According to PET-MAD-S 1.6 (machine-learned potential), Cd substituting for Zn in Li4Zn4As3P in P-43m (1 in 8) has a substitution energy of 0.32 eV. At the PBE+D3(BJ) level, a wurtzite MgTe(10-10) slab (film thickness 15.8 Å) shows an ionization potential of 5.77 eV. At the PET-OMAD-S (machine-learned potential) level, Bi2Sb2SeTe5 in No. 8 shows a volume of 31.6 Å³ per atom. According to r2SCAN, Sn on the In site (Sn(In)) (6-fold site) in Ni2In3 in No. 164 (1-in-18 replacement) (remark: doubtful: it includes the strain energy of another functional's geometry) has a substitution energy of 0.09 eV. According to HSEsol, a neutral missing O atom (v(O)) (site 1 of 3) in TiO2 in No. 20 (36-site supercell) has a calculated widest gap near the Fermi level of 3.003 eV and a calculated gap between filled and empty levels of 1.784 eV. Experimentally, undoped TiO2 (anatase, I41/amd) has a band gap of 3.2 eV. According to PBE, Ga on the Si site (Ga(Si)) (site 3 of 4) in SiO2 in No. 5 (x_Ga = 12.5%) has a net spin moment of the cell of 1 μB and a largest spin moment on one atom of 0.215 μB. At the PBEsol level, a HfTaC2(110) slab in No. 123 (film thickness 9.0 Å) shows a work function of 3.53 eV. According to PBE, a neutral Sn vacancy in Heusler LiAg2Sn in Fm-3m (32-atom cell) (remark: doubtful) has a density of states within about 0.4 eV of the Fermi level of 0.280 states/eV per atom. According to PET-OMat-S (machine-learned potential), a Ta2O5(010) slab in No. 59 (film thickness 19.7 Å) has a surface energy of 0.63 J/m². According to PBE, Al on the Sn site (Al(Sn)) (6-fold site) in Pd2AuSn2 in No. 156 (1-in-12 replacement) (remark: doubtful) has a density of states within about 0.4 eV of the Fermi level of 0.315 states/eV per atom. According to PBEsol, a CoCu(11-20) slab in No. 187 (film thickness 8.6 Å) (remark: doubtful) has a net magnetic moment of 0.81 μB per atom. At the PBEsol level, CoNi3 in No. 194 shows a density of states within about 0.2 eV of the Fermi level of 1.530 states/eV per atom, a spin polarisation near the Fermi level of -78.68 % and a largest spin moment on one atom of 1.745 μB. Experimentally, CoNi3 (Fm-3m) has an ordered moment of 1.9 μB (for Co, neutron diffraction). At the PBE level, Ir3Pd in Pm-3m shows a bulk modulus of 299 GPa. At the r2SCAN level, the (001) surface of InNbO4 in P2/c (10.3 Å film) shows an ionization potential of 7.04 eV. According to PBEsol, an orthorhombic PdSi(100) slab (film thickness 13.9 Å) has a density of states within about 0.2 eV of the Fermi level of 0.378 states/eV per atom. At the PBEsol level, a MgAs2O6(100) slab in No. 136 (film thickness 4.5 Å) shows a mean distance to the nearest neighbour of 1.779 Å, a distance between the film's outermost nuclei of 4.332 Å and a shortest distance between two atoms of 1.689 Å.